Computed values

We ran RPBE//rev-vdW-DF2 on CH3O adsorbed on NiAl(110) exposing both Al and Ni atoms (remark: the same calculation in rev-vdW-DF2 missed its lab check) and found that its formation energy relative to CH4(g), H2O(g) and H2(g) is 0.98 eV.

We ran HSE06 ΔSCF on a Ge atom (bonded to 3 Si at 2.37 to 2.42 Å and 1 Ge at 2.38 Å; 3.9 Å from the defect's centre; 4.9 Å into the Si0.75Ge0.25 from the interface) at a Si vacancy (charge -2; 4.8 Å into the Si0.75Ge0.25 from the interface) in a stack of SiO2 on Si0.75Ge0.25(001) strained to Si (remark: atoms' shifts narrowly missed their lab check; one small model of the interface; the alloy is an ordered stand-in) and found that its Ge 2p core-level shift (CLS) from the mean binding energy inside the Si0.75Ge0.25 in the absence of the defect is -0.95 eV.

When the gas-phase dissociative electron attachment e⁻ + Co(CO)(NO)(NCMe) → Co(CO)(NCMe) + NO⁻ (NCMe: acetonitrile) is calculated with r²SCAN-D4//ωB97X-D3(BJ) (remark: not checked against measurements; the double hybrid and the other functionals disagree), the minimum energy thermochemically required for the reaction at 0 K is 1.89 eV.

We ran B2GP-PLYP-D3(BJ)//ωB97X-D3(BJ) on GaH2⁻ formation through loss of neutral OH in DEA to gaseous GaH2(OH) (remark: not checked against measurements) and found that its minimum energy thermochemically required for the reaction at 0 K is 3.55 eV.

We ran r²SCAN+rVV10 on HfCl4 adsorption on fluorinated monoclinic HfO2(001), bridging F coverage 7.6 nm⁻² (coverage 0.95 per nm², intact) (remark: not checked against measurements; one of several forms of this termination; the surface is metastable, as it has a lower form) and found that its electronic adsorption energy ΔE_ads, exothermic negative is -2.53 eV.

We ran PBE0-D3(BJ)//ωB97X-D3(BJ) on the gas-phase ion-pair formation e⁻ + CF3CO → CF2CO⁺ + F⁻ + e⁻ (parent molecule: trifluoroacetyl radical) (remark: not checked against measurements) and found that its minimum energy thermochemically required for the reaction at 0 K is 9.84 eV.

We ran r²SCAN+rVV10 on HF adsorbed on graphite(0001) (coverage 0.77 per nm², intact) and found that its minimum non-bonding separation of adsorbate H from surface C is 2.19 Å and its largest change in F-H bond length on adsorption is 0.006 Å.

When interstitial O in amorphous In-Ga-Zn oxide (In:Ga:Zn = 1:1:4) (at a site where it rests at charge 0 as a peroxide ion, with O bonded to Zn at 2.00 Å, In at 2.23 Å, and O bonded to Zn at 1.97 Å, Zn at 1.98 Å, Fermi level at the conduction band minimum, against ½O2) is calculated with r2SCAN meta-GGA (remark: a learned potential made the glass; not checked against measurements, and a related check on crystals missed; one site in one model; includes a lasting rearrangement of the glass), the E_f (q = -2) is -1.07 eV.